## BSb (boron antimonide) [P4<sub>2</sub>/mnm], +3.6% shear deformation between [110] and [001]
PBEsol+D3(BJ) results
hole mass (harmonic mean over directions): 0.296 m_e
energy relative to the unstrained cell: 5.437 meV/atom
shear stress: 2.624 GPa

## Bi<sub>2</sub>Sr<sub>2</sub>BaO<sub>6</sub> [I4/mmm]
r2SCAN+D3(BJ)-ATM results
hole mass (harmonic mean over directions): 0.284 m_e